Simulation summary

3C-SiC (space group F-43m) doped with 1.5×10²¹ cm⁻³ Ga occupying 3.12% of the C sites, non-SOC calculation, ordered array of neutral impurities, host at its undoped r2SCAN lattice constants by LAK on r²SCAN geometries (remark: not checked against measurements; the valence band edge is ill-defined) => calculated mean energy of the second-lowest minority-spin impurity band in the gap (above the valence band edge) 1.23 eV, calculated bottom of the second-lowest minority-spin impurity band in the gap (above the valence band edge) 1.12 eV, calculated top of the second-lowest minority-spin impurity band in the gap (above the valence band edge) 1.41 eV, filling of the second-lowest minority-spin impurity band in the gap 52 %, share on Ga of the second-lowest minority-spin impurity band in the gap 30 %, contribution of the neighbors of Ga to the second-lowest minority-spin impurity band in the gap 26 %
C in Fd-3m, As on C's site, charge 0, spin 1/2, about C3v symmetry, nucleus: As with 4 C at 1.77 to 1.79 Å, part of the defect and with the most spin by r²SCAN on HSE06 geometries (remark: the cell is far too small for this state) => C$_{Q}$(⁷⁵As) -20.5 MHz, integrated spin magnetization in the atom's Voronoi volume 0.065 electrons
Ga-substituted Pbca Hf$_{0.5}$Zr$_{0.5}$O$_{2}$ (antipolar orthorhombic), Ga/(all cations) = 6.25%, compensating O vacancy site fraction = 1.56%, in-plane cell vectors of the polar phase's (111) plane scaled by +2% biaxial strain, own orientation of lowest energy, one special quasi-random Hf$_{15}$Zr$_{15}$Ga$_{2}$O$_{63}$ cell by DFT-PBEsol (remark: not checked against measurements) => total energy relative to the ferroelectric orthorhombic (Pca2_1) film 4.9 meV per formula unit
amorphous In-Ga oxide (In:Ga = 2:1), O atom (bonded to 2 In and 1 Ga; to 3 In and 1 Ga without the defect; 1.77 Å from the defect) at an O vacancy (charge +2; the missing O was bonded to 3 In and 1 Ga; nearest metals In at 2.1 Å, Ga at 2.1 Å, In at 2.4 Å, In at 2.7 Å and Ga at 3.1 Å) by LAK on r²SCAN geometries (remark: such values missed their lab check; a learned potential made the glass) => C_Q (e²qQ/h) of ¹⁷O 4.54 MHz
dried amorphous SiO2, with strained, exposed Si and 1.4 free OH per nm², reaction Ru(tmm)(CO)3 → Ru(tmm)(CO)2* + CO (Ru(tmm)(CO)3 = tricarbonyl(trimethylenemethane)ruthenium) at a full inhibitor layer of aniline (bound by aniline → C6H6N* + H*; 1.4 per nm²), less one molecule per cell,, 1.45 nm² cell by r²SCAN+rVV10 (remark: not checked against measurements; an unconfirmed saddle; one patch of a glass that a learned potential made; the slab has a lower form) => apparent barrier (transition state vs. separated reactants) 1.14 eV, activation energy E$_{a}$ referenced to the adsorbed state 1.81 eV, ΔE$_{TS}$, inhibited minus uninhibited surface, each at its best site 0.00 eV
the reaction 3/2 Zn(C2H5)2(g) + 1/2 [IrCl3]2(g) → Ir(s) + 3/2 ZnCl2(g) + 3/2 C2H4(g) + 3/2 C2H6(g) by ωB97M(2) with measured sublimation enthalpies (remark: the same calculation in ωB97M-V missed its lab check) => reaction enthalpy ΔH at T = 298 K -4.27 eV
InGaZnO$_{4}$ in the amorphous phase, In atom (bonded to 5 O; 2.76 Å from the defect) at an O vacancy holding one H (charge -1; as H on metal; the missing O was bonded to 2 In and 1 Ga; nearest metals Ga at 2.1 Å, Ga at 2.3 Å, In at 2.6 Å, In at 2.8 Å and In at 3.5 Å) by DFT-r2SCAN (remark: not checked against measurements; a learned potential made the glass; it may ionize in a larger cell; metals trap two of the electrons, and in HSE06 such forms are almost never as stable as charge +1; without the cell's charged background, about 0.2 eV higher per unit of positive charge; with the core hole its sign may differ) => In 1s binding energy shift in the initial-state approximation, relative to the In mean in the pristine film 0.04 eV, defect-induced initial-state shift in the In 1s binding energy of the same atom 0.12 eV
gas-phase dissociative electron attachment e⁻ + GeHMe2 → GeMe2 + H⁻ by PBE0-D3(BJ)//ωB97X-D3(BJ) (remark: not checked against measurements; a structure keeps a stray imaginary mode) => 0 K thermochemical threshold energy 1.72 eV
Si–O bond cleavage in SiF$_{3}$-OGe(OH)$_{3}$ (a cluster model of SiGe oxide) by H$_{3}$PO$_{4}$ in aqueous solution, with 3 extra explicit water molecules and 1 M etchant, via an associative route by PBE0-D3(BJ)/SMD//B3LYP-D4 (remark: this method missed its lab check; the change with temperature is unreliable) => log10 of the Eyring rate constant per bond (s⁻¹) at 80 °C and 1 M etchant 5.6, log10 of the Eyring rate constant per bond (s⁻¹) at 160 °C and 1 M etchant 4.6
amorphous gallium-zinc oxide (1:5 Ga:Zn), O atom (bonded to 1 Ga and 3 Zn; to 1 Ga and 2 Zn without the defect; 3.67 Å from the defect) at an O vacancy (charge +2; the missing O was bonded to 4 Zn; nearest metals Zn at 2.4 Å, Zn at 2.5 Å, Zn at 2.5 Å, Zn at 2.7 Å and Zn at 3.6 Å) by LAK on r²SCAN geometries (remark: such values missed their lab check; a learned potential made the glass) => C_Q (e²qQ/h) of ¹⁷O -2.51 MHz
reaction Mo(C6H6)2* → Mo(cyclo[CCHCHCHCHCH])(C6H6)* + H* on Mo(110) precovered with 11.4 O per nm², slab area 1.75 × 10⁻¹⁴ cm² per cell by harmonic transition-state theory on RPBE//rev-vdW-DF2 (remark: includes a transfer of charge that depends on the cell, and is probably overstated; the layer has a lower arrangement that the search missed; the barrier may be too high, as the path starts above the reactants' lowest state; the layer rearranges into a higher form than its reference, and a lower one may exist) => log₁₀ of the forward rate constant k$_{f}$ (s⁻¹) at 200 °C -8.7, log₁₀ of the forward rate constant k$_{f}$ (s⁻¹) at 300 °C -4.9, log₁₀ of the forward rate constant k$_{f}$ (s⁻¹) at 400 °C -2.3
SiOCN (amorphous, 11 at% H, model formula Si$_{40}$O$_{40}$N$_{18}$C$_{10}$H$_{14}$), reaction Si-C + H2O → Si-OH + H-C of one molecule with one Si-C bond, local environment of one typical 1.86 Å bond: 2 O, 1 N and 1 C around the attacked Si, 2 H and 2 Si around the departing C, with angles of 109°, 110° and 112° to the bond at the latter by PBE0-D3(BJ) on r²SCAN+rVV10 geometries (remark: not checked against measurements; the glass is a bond-switching model) => initial-state energy (molecule next to the bond) referenced to the free gas and the bare glass -0.74 eV
one Bi atom on free-standing monolayer 1H-WSe2 with O in place of one Se of the upper face by r²SCAN+rVV10 (remark: this method missed its lab check) => E$_{bind}$ at the most favourable binding site, free-atom reference, positive when bound 0.44 eV, ΔE$_{TS}$ for atom permeation, referenced to the gas-phase atom 5.85 eV, formation energy at the most stable site, referenced to bulk Bi 2.10 eV, energy at the through-sheet saddle point with respect to bulk bismuth 8.40 eV, energy at the most stable site relative to an adatom on the pristine sheet -0.15 eV, ΔE$_{TS}$ for passing through the sheet (ref. adatom on pristine sheet) 6.14 eV
gas-phase dissociative ionization e⁻ + Nb(NtBu)Br3 → Nb(NtBu)Br2 + Br⁺ + 2 e⁻ by PBE0-D3(BJ)//ωB97X-D3(BJ) (remark: not checked against measurements) => 0 K thermochemical threshold energy 15.68 eV
interstitial H near SiO$_{2}$ on Si-strained Si$_{0.75}$Ge$_{0.25}$(001), 3.9 Å from interface 2 inside Si$_{0.75}$Ge$_{0.25}$, charge-dependent bonding: 2 Si at +1, 1 Si at -1 by DFT-HSE06 (remark: one site in one model; shallow levels aren't counted) => stable charge state q at E$_{F}$ = E$_{V}$ (Si$_{0.75}$Ge$_{0.25}$) 1 e, lowest-energy charge state with the Fermi level at the Si$_{0.75}$Ge$_{0.25}$ CBM -1 e
Co in P6$_{3}$/mmc, freestanding [2$\bar{1}$$\bar{1}$0]-oriented nanowire, 0.46 nm in diameter,, 4 atoms in one repeat length by DFT-PBEsol (remark: this method missed its lab check on elements' work functions) => workfunction ϕ 4.37 eV
aqueous conversion of [MoO2(PO4)(OH)(H2O)]²⁻ (distorted octahedral, singlet, ligand bound by 2 phosphoryl O) to [MoO3(HPO4)(H2O)]²⁻ (octahedral, singlet, ligand bound by 2 phosphoryl O, protonated at phosphoryl O), balanced by liquid water; ligand, in any protonation state: phosphate by r²SCAN-D4/SMD//B3LYP-D4 with no outer waters (remark: not checked against measurements) => standard Gibbs energy change at 25 °C 4.0 kJ mol⁻¹
single Pd atom on free-standing graphene with a four-atom hole made by removing one C and the three atoms bonded to it, whose 6 rim atoms each carry one H by rev-vdW-DF2 on r²SCAN+rVV10 geometries (remark: the same calculation in r2SCAN+rVV10 missed its lab check) => E$_{bind}$ at the most favourable binding site, free-atom reference, positive when bound 2.19 eV, ΔE$_{TS}$ for atom permeation, referenced to the gas-phase atom -1.70 eV, energy at the most stable site relative to an adatom on the pristine sheet -0.88 eV, ΔE$_{TS}$ for passing through the sheet (ref. adatom on pristine sheet) -0.40 eV
CaF$_{2}$ in Fm$\bar{3}$m, Hf$_{Ca}$ defect by DFT-r2SCAN (remark: the spin is unsure) => number of unpaired spins in charge state +2 0.0, number of unpaired spins in charge state +1 1, number of unpaired spins in charge state 0 2, number of unpaired spins in charge state -1 1, number of unpaired spins in charge state -2 2, Hf site-projected magnetic moment inside the PAW augmentation sphere, defect charge +1 0.74 μ_B
Pca2_1 HfO$_{2}$ (101) slab in vacuum (6 cation layers), polarized along c, with OH⁻ and H⁺ bound to the positive and negative surfaces respectively, each at a coverage of 1 per 36 Å² by one-shot HSE06 on r²SCAN+rVV10 orbitals and geometries (remark: not checked against measurements; sensitive to the arrangement of H; the k-mesh can miss a band edge) => E$_{vac}$ − E$_{CBM}$(bulk) at the positive polar face 0.98 eV, electron affinity from the bulk CBM at the negative polar surface 0.85 eV
RuSi in Pm$\bar{3}$m, randomly distributed Si_Ru substitutional defects, 12% of Ru sites, equivalent to 6.1 per 100 total lattice sites, no thermal vibrations, isotropic average by LDA + Kubo-Greenwood on PBEsol geometries (remark: not checked against measurements; many defects may have changed form on relaxing; not fully relaxed) => residual electrical resistivity 85.8 μΩ cm, residual resistivity per unit defect concentration 14 μΩ cm per % of sites
HBr adsorbed on amorphous Si3N4 with 4.3 NH2 and 4.3 NH per nm², coverage 0.86 per nm², intact by r²SCAN+rVV10 (remark: one small patch, and a learned potential made the glass; the surface is metastable, as it has a lower form; at best metastable, as a reacted form is lower in r2SCAN+rVV10) => surface deformation energy 0.01 eV, E(adsorbate in adsorbed geometry) − E(relaxed free adsorbate) 0.00 eV, interaction energy of the deformed adsorbate and surface -0.34 eV, ΔE$_{c}$,nl on adsorption (nonlocal dispersion term) -0.16 eV, ΔZPE_ads 0.04 eV, highest adsorbate harmonic frequency 2519 cm⁻¹
4H-SiC in P63mc, B on Si's site next to interstitial O, 4H polytype, charge 0, spin 1/2, on the hexagonal site of Si, about C1 symmetry, nucleus: C with 4 Si at 1.87 to 1.89 Å, 2.83 Å from the atom with the most spin, mean of 2 alike by DD-PBE0 on HSE06 geometries => isotropic ¹³C hyperfine coupling constant 25.0 MHz, ¹³C anisotropic hyperfine parameter b (A∥ = a + 2b) 4.63 MHz, integrated spin magnetization in the atom's Voronoi volume 0.044 electrons
elementary step Mo(NH)(CO)2* → Mo(CO)2* + NH* on the Mo/N termination of β-Mo2N(001) by r²SCAN+rVV10//rev-vdW-DF2 (remark: this method puts whole depositions too far uphill; the surface itself rearranges) => reaction energy at infinite separation of the adsorbed species -0.26 eV
adsorbed CH$_{2}$OH on Sc–Si-terminated ScSi(010) (lattice constants ordered c < a < b) by optB88-vdW//rev-vdW-DF2 (remark: the same calculation in rev-vdW-DF2 missed its lab check) => formation energy relative to CH$_{4}$(g), H$_{2}$O(g) and H$_{2}$(g) 0.45 eV
initially clean Cu(111) with 4.6 F atoms added per nm², recoil ejection of F from the surface, primary knock-on atom F in the topmost position, 3 F–Cu bonds to the slab, directed along the normal toward vacuum, 0.66 nm² cell, 0 K by r²SCAN molecular dynamics (remark: this method missed its lab check on differences between elements' cohesive energies; the fragment may still share charge with the slab where its flight was stopped) => E$_{th}$ for recoil ejection 4.16 eV, threshold recoil energy / frozen-atom removal energy 1.03
rutile SnO$_{2}$, N$_{O}$ defect, charge 0, spin 1/2, about C2v symmetry, nucleus: O with 3 Sn at 2.04 to 2.08 Å, 2.66 Å from the atom with the most spin by DFT-HSE06 => principal component of A(¹⁷O) with the smallest absolute value 3.45 MHz, principal component of A(¹⁷O) with the second-largest magnitude 6.51 MHz, ¹⁷O principal hyperfine coupling constant (largest in magnitude) 7.31 MHz, A$_{iso}$^core(¹⁷O) 0.13 MHz
AuCl(OH)⁻ (aq), linear coordination, spin singlet by ωB97M-V/SMD//B3LYP-D4 with no outer waters => energy of the highest occupied molecular orbital -8.928 eV, energy of the lowest unoccupied molecular orbital (which may be diffuse) 1.051 eV, solvation energy ΔE$_{solv}$ in implicit solvent -236.7 kJ mol⁻¹, dipole moment μ about the centre of mass 1.91 D
ferroelectric LiTaO3 in R3c, interstitial W by DFT-r2SCAN (remark: the guest may have taken a host atom's site) => nearest-neighbour W–O distance, charge state +6 1.84 angstrom, nearest-neighbour W–O distance, charge state +5 1.85 angstrom, nearest-neighbour W–O distance, charge state +4 1.96 angstrom, nearest-neighbour W–O distance, charge state +3 2.08 angstrom, nearest-neighbour W–O distance, charge state +2 2.11 angstrom
*CH$_{2}$CHCCH → *CHCHCCH + *H over Ru(10$\bar{1}$1) by rev-vdW-DF2 (remark: not checked against measurements) => reaction energy at infinite separation of the adsorbed species -0.42 eV
gaseous RuMeF2⁻, anion of: difluoro(methyl)ruthenium by ωB97M-V//ωB97X-D3(BJ) => spin multiplicity of the ground state 3
AlN, Al$_{N}$ defect, defect charge 0, total spin 1, approximate point group C3v by DD-PBE0 on HSE06 geometries => spin population summed over all Al atoms 1.48 electrons, spin population summed over all N atoms 0.52 electrons